DFT (LDA) gives Bi2Br4ICl (Cm, No. 8) a B_0 of 14 GPa.